clean anatase-TiO2(101), reaction NH3 → NH2* + H* (dissociative adsorption), 1.16 nm² surface cell by r2SCAN+rVV10 (remark: charges from the smooth valence density) -> total atomic charge from Bader analysis of the atoms that came from the gas, at the TS 0.16 e, q_Bader of the atoms that came from the gas, with the products adsorbed 0.19 e
β-Si3N4(10-10) with NH2 and NH coverages of 4.5 and 4.5 nm⁻², etch step (*N)2SiF2 + HCl(g) → (*N)SiClF2 + *NH (HCl breaking the Si-N back bond; once the site has reacted with 1 HF), 1.32 nm² supercell by r2SCAN+rVV10 (remark: charges from the smooth valence density) -> Σq_Bader (gas-derived atoms, products adsorbed) -0.31 e
bare m-ZrO2(001), etch step CH3F(g) → CH3 (on 1 O) + F (on 2 Zr) (CH3F breaking its C-F bond), 1.07 nm² supercell by r2SCAN+rVV10 (remark: the surface is metastable, as it has a lower form; charges from the smooth valence density) -> q_Bader(TS) summed over the atoms from the gas -0.13 e, Σq_Bader (gas-derived atoms, products adsorbed) -0.22 e
InP(110) (clean surface), reaction Zn(C2H5)2(g) → ZnC2H5* + C2H5* (dissociative adsorption; ZnC2H5 goes to the P atom and C2H5 to the In atom) at two bonded surface atoms (bare In and bare P), 1.47 nm² surface cell by r2SCAN+rVV10 (remark: charges from the smooth valence density) -> total atomic charge from Bader analysis of the atoms that came from the gas, at the TS 0.05 e, q_Bader of the atoms that came from the gas, with the products adsorbed -0.01 e
adsorbate-free bixbyite In2O3(111), etch step COF2(g) → COF (on 1 In and 1 O) + F (on 2 In), with the surface's In-O parted (COF2 breaking its C-F bond), 1.78 nm² supercell by r2SCAN+rVV10 (remark: charges from the smooth valence density) -> Σq_Bader (gas-derived atoms, products adsorbed) -0.23 e